{"formula": "ordered AuAlSe₁.₅S₀.₅", "sg": "P1, triclinic", "xc": "r2SCAN meta-GGA", "mean nearest-neighbour (NN) distance of selenium for a coordination number of 4 [angstrom]": 2.521}
{"formula": "Mg4Cd2TeSe5", "sg": "P1", "xc": "r2SCAN meta-GGA", "mean nearest-neighbour (NN) distance of selenium for a coordination number of 4 [angstrom]": 2.610}